Crystal & System & Functional & Remark & Result \\
\hline
borophosphosilicate glass with three B and two P to 14 Si (modelled as Si28B6P4O75) & reaction B-O + CH3OH → B-OCH3 + H-O of one molecule with one B-O bond, at one 1.38 Å bond picked for a low transition state, with the attacked B bonded to 3 O, and the leaving O to 1 B and 1 Si at an angle of 127° to the bond & transition-state theory on r2SCAN+rVV10 & not checked against measurements; the glass is a bond-switching model; no tunnelling or back reaction & log10 of the prefactor in s⁻¹ (including the zero-point term, 25 °C) 14.4; log10 of the rate constant in s⁻¹ (once the molecule is beside the bond, 400 °C) 5.9; log10 of the rate per bond in s⁻¹ (in equilibrium with the gas at 1 bar, 400 °C) 1.9; log10 of the prefactor in s⁻¹ (including the zero-point term, 400 °C) 13.3; log10 of the rate constant in s⁻¹ (once the molecule is beside the bond, 900 °C) 8.7; log10 of the rate per bond in s⁻¹ (in equilibrium with the gas at 1 bar, 900 °C) 3.0 \\
amorphous SiBCN network in which 8% of the atoms are hydrogen (simulation cell Si$_{28}$B$_{24}$N$_{54}$C$_{8}$H$_{10}$) & reaction Si-N + CH3OH → Si-OCH3 + H-N of one molecule with one Si-N bond, attack at the Si of one SiN4 unit, 1.78 Å bond taken as typical, leaving N shared by 3 Si at 111° and 122° to this bond & transition-state theory on r2SCAN+rVV10 & not checked against measurements; the glass is a bond-switching model; other bonds change too; no tunnelling or back reaction & log10 of the prefactor in s⁻¹ (including the zero-point term, 25 °C) 14.7; log10 of the prefactor in s⁻¹ (including the zero-point term, 400 °C) 13.8; log10 of the prefactor in s⁻¹ (including the zero-point term, 900 °C) 13.5 \\
Zr$_{2}$Al$_{2}$O$_{7}$ in non-crystalline form & reaction Zr-O + H2 → Zr-H + H-O of one molecule with one Zr-O bond, at one 2 Å bond selected for low product energy, attacked Zr coordinated by 6 O, leaving O by 3 Zr, Zr–O–Zr angles of 103° and 126° to the breaking bond & transition-state theory on r2SCAN+rVV10 & not checked against measurements; a learned potential made the glass; other bonds change too; includes the molecule's move from another atom, where it may react more easily; the attacked bond doesn't fully break; no tunnelling or back reaction & log10 of the prefactor in s⁻¹ (including the zero-point term, 25 °C) 14.2; log10 of the prefactor in s⁻¹ (including the zero-point term, 400 °C) 13.5; log10 of the prefactor in s⁻¹ (including the zero-point term, 900 °C) 13.2 \\
Nb$_{2}$O$_{5}$ in non-crystalline form & reaction Nb-O + CH3OH → Nb-OCH3 + H-O of one molecule with one Nb-O bond, single site chosen for a low-energy product: bond length 1.8 Å, Nb under attack with 5 O neighbors, departing O with 2 Nb neighbors and a bond angle of 142° & transition-state theory on r2SCAN+rVV10 & not checked against measurements; a learned potential made the glass; other bonds change too; the attacked bond doesn't fully break; no tunnelling or back reaction & log10 of the prefactor in s⁻¹ (including the zero-point term, 25 °C) 14.5; log10 of the prefactor in s⁻¹ (including the zero-point term, 400 °C) 13.8; log10 of the prefactor in s⁻¹ (including the zero-point term, 900 °C) 13.6 \\
borosilicate glass with an atomic ratio B:Si = 4:15 (modeled as Si$_{30}$B$_{8}$O$_{72}$) & reaction B-O + HCl → B-Cl + H-O of one molecule with one B-O bond, at a representative 1.37 Å B–O bond, attacked B coordinated by 3 O, leaving O by 1 B and 1 Si, B–O–Si angle 131° & transition-state theory on r2SCAN+rVV10 & not checked against measurements; the glass is a bond-switching model; the highest of 2 saddles; no tunnelling or back reaction & log10 of the prefactor in s⁻¹ (including the zero-point term, 25 °C) 12.3; log10 of the rate constant in s⁻¹ (once the molecule is beside the bond, 400 °C) 4.6; log10 of the rate per bond in s⁻¹ (in equilibrium with the gas at 1 bar, 400 °C) -1.3; log10 of the prefactor in s⁻¹ (including the zero-point term, 400 °C) 12.2; log10 of the rate constant in s⁻¹ (once the molecule is beside the bond, 900 °C) 7.8; log10 of the rate per bond in s⁻¹ (in equilibrium with the gas at 1 bar, 900 °C) 1.5 \\
amorphous MgSiO3 & reaction Mg-O + H2 → Mg-H + H-O of one molecule with one Mg-O bond, at one 2.03 Å bond picked as typical, with the attacked Mg bonded to 5 O, and the leaving O to 1 Si and 2 Mg at angles of 121° and 124° to the bond & transition-state theory on r2SCAN+rVV10 & not checked against measurements; a learned potential made the glass; other bonds change too; no tunnelling or back reaction & log10 of the prefactor in s⁻¹ (including the zero-point term, 25 °C) 12.4; log10 of the prefactor in s⁻¹ (including the zero-point term, 400 °C) 12.5; log10 of the prefactor in s⁻¹ (including the zero-point term, 900 °C) 12.4 \\
amorphous SiO_x (x = 1.5) in a supercell of composition Si$_{44}$O$_{66}$ & reaction Si-O + H2 → Si-H + H-O of one molecule with one Si-O bond, at one Si–O bond taken as typical, 1.63 Å long and at 146° to the leaving atom's other bond, attacked Si coordinated to 3 O and 1 Si, leaving O to 2 Si & transition-state theory on r2SCAN+rVV10 & not checked against measurements; the glass is a bond-switching model; no tunnelling or back reaction & log10 of the prefactor in s⁻¹ (including the zero-point term, 25 °C) 9.8; log10 of the rate constant in s⁻¹ (once the molecule is beside the bond, 400 °C) -11.5; log10 of the rate per bond in s⁻¹ (in equilibrium with the gas at 1 bar, 400 °C) -14.7; log10 of the prefactor in s⁻¹ (including the zero-point term, 400 °C) 9.9; log10 of the rate constant in s⁻¹ (once the molecule is beside the bond, 900 °C) -2.5; log10 of the rate per bond in s⁻¹ (in equilibrium with the gas at 1 bar, 900 °C) -5.6 \\
SiO$_{2}$ (amorphous, densified) & reaction Si-O + HCl → Si-Cl + H-O of one molecule with one Si-O bond, site selected as typical, Si–O distance 1.63 Å, first shell of 4 O for the attacked Si and 2 Si for the leaving O, Si–O–Si = 124° & transition-state theory on r2SCAN+rVV10 & not checked against measurements; the glass is a bond-switching model; the attacked bond doesn't fully break; no tunnelling or back reaction & log10 of the prefactor in s⁻¹ (including the zero-point term, 25 °C) 12.8; log10 of the rate constant in s⁻¹ (once the molecule is beside the bond, 400 °C) 5.9; log10 of the rate per bond in s⁻¹ (in equilibrium with the gas at 1 bar, 400 °C) -12.4; log10 of the prefactor in s⁻¹ (including the zero-point term, 400 °C) 12.7; log10 of the rate constant in s⁻¹ (once the molecule is beside the bond, 900 °C) 8.7; log10 of the rate per bond in s⁻¹ (in equilibrium with the gas at 1 bar, 900 °C) -5.0 \\
hydrogenated amorphous silicon-carbon alloy (a-SiC:H) with 42 at.% H (model composition Si$_{40}$C$_{44}$H$_{60}$) & reaction Si-Si + H2S → Si-SH + H-Si of one molecule with one Si-Si bond, one representative bond, r = 2.39 Å, attacked atom Si (neighbors H ×1, C ×2, Si ×1), leaving atom Si (neighbors C ×2, Si ×2, angles to the bond 95°/115°/130°) & transition-state theory on r2SCAN+rVV10 & not checked against measurements; the glass is a bond-switching model; other bonds change too; no tunnelling or back reaction & log10 of the prefactor in s⁻¹ (including the zero-point term, 25 °C) 14.4; log10 of the rate constant in s⁻¹ (once the molecule is beside the bond, 400 °C) -5.9; log10 of the rate per bond in s⁻¹ (in equilibrium with the gas at 1 bar, 400 °C) -17.3; log10 of the prefactor in s⁻¹ (including the zero-point term, 400 °C) 13.6; log10 of the rate constant in s⁻¹ (once the molecule is beside the bond, 900 °C) 2.2; log10 of the rate per bond in s⁻¹ (in equilibrium with the gas at 1 bar, 900 °C) -7.6 \\
TeO$_{2}$ in non-crystalline form & reaction Te-O + NH3 → Te-NH2 + H-O of one molecule with one Te-O bond, site selected as typical, Te–O distance 1.99 Å, first shell of 4 O for the attacked Te and 2 Te for the leaving O, Te–O–Te = 126° & transition-state theory on r2SCAN+rVV10 & not checked against measurements; a learned potential made the glass; a higher saddle may lie on the way; no tunnelling or back reaction & log10 of the prefactor in s⁻¹ (including the zero-point term, 900 °C) 13.0 \\
PSG with a 1:8 P:Si atomic ratio (modeled as Si$_{32}$P$_{4}$O$_{74}$) & reaction Si-O + H2S → Si-SH + H-O of one molecule with one Si-O bond, site selected as typical, Si–O distance 1.62 Å, first shell of 4 O for the attacked Si and 2 Si for the leaving O, Si–O–Si = 141° & transition-state theory on r2SCAN+rVV10 & not checked against measurements; the glass is a bond-switching model; other bonds change too; no tunnelling or back reaction & log10 of the prefactor in s⁻¹ (including the zero-point term, 25 °C) 14.7; log10 of the rate constant in s⁻¹ (once the molecule is beside the bond, 400 °C) -0.8; log10 of the rate per bond in s⁻¹ (in equilibrium with the gas at 1 bar, 400 °C) -13.1; log10 of the prefactor in s⁻¹ (including the zero-point term, 400 °C) 13.8; log10 of the rate constant in s⁻¹ (once the molecule is beside the bond, 900 °C) 5.2; log10 of the rate per bond in s⁻¹ (in equilibrium with the gas at 1 bar, 900 °C) -5.3 \\
GeS$_{2}$ in non-crystalline form & reaction Ge-S + HBr → Ge-Br + H-S of one molecule with one Ge-S bond, site selected as typical, Ge–S distance 2.22 Å, first shell of 4 S for the attacked Ge and 2 Ge for the leaving S, Ge–S–Ge = 106° & transition-state theory on r2SCAN+rVV10 & not checked against measurements; a learned potential made the glass; the highest of 2 saddles; no tunnelling or back reaction & log10 of the prefactor in s⁻¹ (including the zero-point term, 900 °C) 12.9 \\